the reaction CH2CH* → C2H2* + H* on Al/Ru-terminated RuAl(110) by harmonic transition-state theory on rev-vdW-DF2 (remark: this method missed its lab check on barriers; the saddle is mainly another motion than the bond's breaking) -> log10(k1/s⁻¹), forward step, T = 200 °C 8.7, log10(k1/s⁻¹), forward step, T = 300 °C 9.4, log10(k1/s⁻¹), forward step, T = 400 °C 9.9, common logarithm of the rate constant of the back reaction in s⁻¹ per site, at 300 °C and unit coverages 1.9
pristine (0001) facet of h-La₂O₃, reaction LaCl3(CO)2* + 3 H* (on O) → La vacancy holding 3 H + LaCl3(CO)2(g) at a top La atom (originally bonded to 6 O), lateral cell area of 1.20 nm² by r2SCAN+rVV10 (remark: not checked against measurements; a state may be metastable; the last uptake includes an O atom's return to its site) -> ΔE_des of the etch product 4.64 eV